MoSi3C4 (Cm), (010) surface, 7.7 Å film / PBEsol / mean density of states in a window of roughly ±0.2 eV centred on E_F 0.338 states/eV per atom